{"formula": "clean Mo(110) surface", "case": "C atom (bonded to 3 H and C; C-C 1.51 Å; one of 3 alike) of intact adsorbed Hf(OEt)4, coverage 0.65 per nm²", "xc": "r2SCAN ΔSCF on r2SCAN+rVV10 geometries", "remark": "not checked against measurements; a charge-transfer final state, so the main line may lie higher", "core-level C 1s binding-energy shift (relative to C bonded to 3 H and C in gaseous Hf(OEt)4, after adding the adsorbate-free surface's work function) [eV]": -0.36, "final-state (screening) part of the C 1s shift (relative to C bonded to 3 H and C in gaseous Hf(OEt)4, after adding the adsorbate-free surface's work function) [eV]": -1.60}
{"formula": "θ-TaN", "sg": "P-6m2", "case": "Ni replacing Ta (Ni_Ta)", "xc": "PBEsol", "remark": "not checked against measurements", "relaxation volume [Å³]": -2.5, "slope of the formation energy with tensile biaxial strain in the (001) plane [meV/%]": 17, "slope of the formation energy with tensile strain under uniaxial stress along [100] [meV/%]": 6}
{"formula": "GaN(0001) with every outermost Ga singly capped (NH2:NH3 = 3:1), following NH2 → Cl ligand exchange at 2.9 nm⁻²", "case": "reaction NH2(surface) + 1/2 Cl2(g) → Cl(surface) + 1/2 N2(g) + H2(g), 1.05 nm² cell", "xc": "HSE06//r2SCAN+rVV10", "remark": "not checked against measurements; the polar slab has an unscreened field", "mean reaction energy (from zero up to this coverage) [eV]": -1.01}
{"formula": "the reaction SiHCl3* → SiCl3* + H* on Si-terminated Mo3Si(110) precovered with 7.4 Br per nm²", "case": "1.35 nm² cell", "xc": "rev-vdW-DF2", "remark": "this method missed its lab check on clean surfaces' barriers; the layer rearranges into a higher form than its reference, and a lower one may exist; DFT didn't follow the whole path; it binds differently on the clean surface; the clean surface's value is doubtful", "energy of the transition state less that on the clean surface, both relative to the gas [eV]": 1.49}
{"formula": "HfSiO4", "sg": "I41/amd", "case": "Ti-Y pair (Ti_Hf–Y_Hf), charge -1", "xc": "r2SCAN", "remark": "such values missed their lab check", "initial-state O 1s binding-energy shift from the perfect crystal (mean over 2 atoms 3.4 Å from the defect's centre, the lower in value of 2 sorts there) [eV]": -0.60, "initial-state O 1s binding-energy shift from the perfect crystal (mean over 2 atoms 3.4 Å from the defect's centre, the higher in value of 2 sorts there) [eV]": -0.28, "initial-state O 1s binding-energy shift from the perfect crystal (one atom 3.8 Å from the defect's centre) [eV]": -0.21, "initial-state O 1s binding-energy shift from the perfect crystal (one atom 4.0 Å from the defect's centre) [eV]": -0.73}
{"formula": "vapor-phase protonolysis Rh(C5H4Et)(CO)2 + N2H4 → Rh(NH2NH)(CO)2 + C5H5Et", "case": "EtCpH: 1-ethylcyclopentadiene", "xc": "PW6B95-D3(BJ)//ωB97X-D3(BJ)", "remark": "the same calculation in ωB97M-V missed its lab check on activation energies", "activation enthalpy at 298 K (from separated reactants, singlet path) [kJ/mol]": 122.8}
{"formula": "As at the Cu(111)/β-Si3N4(0001) coincidence interface", "case": "one solute atom per 0.50 nm², matched at 9:1 surface cells, rotated by 0°, Si3N4 strained by -0.3% and -0.3%", "xc": "PBEsol", "remark": "the same calculation in r2SCAN missed its lab check; an idealized interface, with no sites tried inside the Si3N4; the conductor would break within itself first; the fracture surfaces are metastable; holds only for this coverage, as the guest rebuilds the face; includes a transfer of charge that parted faces wouldn't have", "Rice-Wang change in the work of separation per solute atom (negative if embrittling) (solute on the Si3N4 fracture surface) [eV]": -0.05}
{"formula": "monoclinic HfO2", "case": "La-Zr pair (La_Hf–Zr_Hf), net spin 1 μB at charge 0 and 0 μB at charge -1", "xc": "DD-r2SCAN", "remark": "such values missed their lab check", "vertical emission energy if radiative (electron capture at charge 0) [eV]": 3.75}